DFT results

crystal	theory	remark	log10(k$_f$/s⁻¹) at 200 °C	log10(k$_f$/s⁻¹) at 300 °C	log10(k$_f$/s⁻¹) at 400 °C
elementary step WO((CH$_3$)$_3$CN)* → W((CH$_3$)$_3$CN)* + O* over W(110)	harmonic transition-state theory on RPBE//rev-vdW-DF2	the saddle has no imaginary mode on a rigid slab; the barrier may be too low, as DFT didn't follow the whole path	-2.8	-0.2	1.7